Simulation summary

We ran HSE06 on TaNbO₅ (space group #71) (at 3 gigapascals) and found that its calculated band gap is 3.22 eV.